{"compound": "monoclinic HfO₂", "space_group": "P2₁/c", "system": "Lu_Hf–Sn_Hf center, charge +1, spin 1, about C1 symmetry, nucleus: O with 3 Hf at 2.14 to 2.21 Å and 1 O at 2.26 Å, 4.52 Å from the atom with the most spin", "method": "HSE06 hybrid DFT", "isotropic ¹⁷O hyperfine constant A_iso [MHz]": -27.7, "electron–nuclear dipolar coupling constant T for ¹⁷O (A∥ = A_iso + 2T) [MHz]": -47.6, "quadrupolar coupling constant χ of oxygen-17 [MHz]": -9.89, "asymmetry parameter of the electric-field-gradient (EFG) tensor": 0.10, "site spin magnetisation (Voronoi-cell integration) [electrons]": 0.596, "N_s↑ − N_s↓ in the atom's PAW sphere [electrons]": 0.011}
{"compound": "m-ZrO₂", "system": "Mn_Zr, charge +2, spin 1/2, about C1 symmetry, nucleus: O with 3 Zr at 2.06 to 2.14 Å, 5.3 Å from the atom with the most spin", "method": "DD-PBE0 on HSE06 geometries", "remark": "the ground state is unsure; may be spin-contaminated", "isotropic ¹⁷O hyperfine constant A_iso [MHz]": 9.71, "electron–nuclear dipolar coupling constant T for ¹⁷O (A∥ = A_iso + 2T) [MHz]": 12.7, "quadrupolar coupling constant χ of oxygen-17 [MHz]": -0.69, "site spin magnetisation (Voronoi-cell integration) [electrons]": -0.076}